DFT results

According to HSE06 on r2SCAN geometries, a metal with a share of the trapped electrons at an O vacancy (charge 0) in amorphous form of InGaZnO4 (remark: such values missed their lab check; a learned potential made the glass; some sites may ionize in a larger cell; some sites include a lasting rearrangement of the glass) has a size of the quadrupole coupling C_Q of ⁶⁷Zn (mean over the 3 sites where it's bonded to 4 O) of 12.7 MHz, a magnitude of the ⁷¹Ga quadrupole coupling constant C_Q, averaged over 38 sites where the metal is Ga of 19.4 MHz, a lowest gallium-71 quadrupolar coupling magnitude C_Q across 38 sites where the atom is gallium of 7.2 MHz, a maximum absolute ⁷¹Ga quadrupolar coupling constant C_Q among 38 sites where that atom is Ga of 33.2 MHz, a 1σ spread of the ⁷¹Ga NQCC (C_Q, absolute value) across 38 Ga-occupied sites of 6.8 MHz and a size of the quadrupole coupling C_Q of ⁷¹Ga (mean over the 30 sites where it's bonded to 3 O) of 19.0 MHz. According to HSE06 on r2SCAN geometries, a metal with a share of the trapped electrons at an O vacancy holding one H (charge -1; with two electrons trapped on metals) in amorphous In-Ga-Zn oxide (In:Ga:Zn = 5:1:6) (remark: such values missed their lab check; a learned potential made the glass; most sites may ionize in a larger cell; most sites are probably less stable than at charge +1) has a magnitude of the ⁶⁷Zn quadrupole coupling constant C_Q, averaged over 5 sites where the metal is Zn of 13.7 MHz, a minimum magnitude of the ⁶⁷Zn quadrupolar coupling constant C_Q over 5 sites where that atom is Zn of 7.8 MHz, a max abs(C_Q) of ⁶⁷Zn over 5 sites where the atom is Zn of 19.7 MHz and a standard deviation (1σ) of the magnitude of the ⁶⁷Zn quadrupolar coupling constant C_Q over 5 Zn sites of 5.0 MHz.